Within harmonic transition-state theory on rev-vdW-DF2, the elementary step HCOOH* → COOH* + H* on the Ir(111) surface precovered by 2.5 Me-amd nm⁻² (1.61 nm² cell, Me-amd: N,N'-dimethylacetamidinate) (remark: this method missed its lab check on clean surfaces' barriers; any barrier to entering the layer is left out) is found to have a log10 of the reaction probability per collision from the gas (300 °C, if the layer doesn't block it) of -2.2.